Computed values

Crystal; Space group; System; Functional; Result
Sc6Sb5Se; C2/m; (10-1) surface; BEEF-vdW, on RPBE's structures; BEEF-vdW oxygen adsorption energy E_ads -0.45 eV
monoclinic Bi3SbSe6; #8; -; r²SCAN+rVV10; cell volume per atom 29 Å^3/atom
Ge3As2Te6; R-3m; -; r²SCAN; cell volume per atom 28 Å^3/atom
monoclinic CsSb2O4(PO4); #12; -; r²SCAN+rVV10; "crystal density 4.61 g/cm^3; E_compound − E_competing phases -19 meV atom⁻¹; cohesive energy per atom 4.70 eV/atom"